First-principles data

With PW6B95-D3(BJ)//ωB97X-D3(BJ), we obtain for a ligand-exchange intermediate for IrF6(g) + Ga(CH3)3(g) → Ir(CH3)F5(g) + Ga(CH3)2F(g) (quartet, whose only reacting bonds are the old Ir-F and the new Ga-F) (remark: not checked against measurements; strong spin-orbit coupling is left out) an enthalpy at 298 K relative to the separated reactants of -179.0 kJ/mol.
With PBE0-D3(BJ)//ωB97X-D3(BJ), we obtain for the product complex of the gas-phase reaction Mo(N(CH3)2)4 + Si(OH)(NH2)3 → Mo(OSi(NH2)3)(N(CH3)2)3 + HN(CH3)2 (singlet; second reactant: a molecular model of a silanol on nitride; surface modeled: silicon nitride) (remark: not checked against measurements; spin-contaminated) an enthalpy at 298 K relative to the separated reactants of -61.0 kJ/mol.